Computed values

When a Rh substitutional on W (Rh(W)) in WAl12 in Im-3 (1-in-4 replacement) is calculated with r2SCAN (remark: doubtful), the density of states within about 0.4 eV of the Fermi energy is 0.275 states/eV per atom. When a vanadium substitutional on Pd in PdSe2 in Pa-3 (1-in-8 replacement) is calculated with rev-vdW-DF2, the density of states within about 0.4 eV of the Fermi energy is 0.626 states/eV per atom. When Nb2Mo3Si10 in Fmmm is calculated with r2SCAN+SOC, the density of states within about 0.4 eV of the Fermi energy is 0.228 states/eV per atom. When a neutral Co monovacancy (V(Co)) (site 2 of 6) in Nb3MoCo8 in Cm (36-atom simulation cell) is calculated with SOGGA, the density of states within about 0.4 eV of the Fermi energy is 1.463 states/eV per atom. We ran r2SCAN+SOC on a neutral V vacancy in VPd9Zn2 in P4/mmm (48-atom cell) and found that its density of states within about 0.4 eV of the Fermi energy is 0.889 states/eV per atom. When WPt3 in I4/mmm is calculated with PBEsol, the density of states within about 0.4 eV of the Fermi energy is 0.663 states/eV per atom. We ran HSE06 on MoRu7Co2 in Cm and found that its density of states within about 0.4 eV of the Fermi energy is 0.774 states/eV per atom. We ran r2SCAN on a neutral Zn-on-Au antisite in Au2Cu3Zn3 in Pmmm (32-atom cell) and found that its density of states within about 0.4 eV of the Fermi energy is 0.262 states/eV per atom. We ran r2SCAN+rVV10 on a neutral Si-on-B antisite in YFe2BSi in I4mm (25-atom cell) and found that its density of states within about 0.4 eV of the Fermi energy is 0.503 states/eV per atom, its DOS spin polarization near E_F is 11.78 %, its total spin moment m_s of the cell is 20.43 μB and its largest single-site spin moment (m_max) is 2.201 μB. When CaNb3O6 in Immm is calculated with r2SCAN, the density of states within about 0.4 eV of the Fermi energy is 0.332 states/eV per atom. We ran r2SCAN on ordered In0.25Ga0.5Al0.25As in C2/m (remark: doubtful) and found that its density of states within about 0.4 eV of the Fermi energy is 0.345 states/eV per atom. We ran PBEsol on Pb substituting for Al (8-fold site) in HfNi4Al3 in R-3m (1 in 12) and found that its density of states within about 0.4 eV of the Fermi energy is 0.515 states/eV per atom.